Simulation summary

With GGA-PBEsol, we obtain for CuGeAsS [R3m] an energy of formation of -0.22 eV/atom.

With HSE, we obtain for Cu2In4PSbSe4 [C222] (on the lattice of Cu2In4SbPTe4) a computed smallest direct gap of 0.155 eV.

Calculations on BaBiISr [R3m] with optB88-vdW yield a hole mass (harmonic mean over directions) of 0.391 m_e, a shear modulus (Hill average) of 13.05 GPa, a Young's modulus (Hill average) of 32.77 GPa, an elastic constant C11 of 42.42 GPa and an elastic constant C12 of 13.78 GPa.

With PET-OMAD-S (machine-learned potential), we obtain for La3Au3Bi2SbH3 [R3] a shear modulus (Hill average) of 26.19 GPa, a Young's modulus (Hill average) of 69.24 GPa, an elastic constant C11 of 125.9 GPa, an elastic constant C12 of 56.34 GPa, an elastic constant C13 of 47.14 GPa and an elastic constant C33 of 66.76 GPa.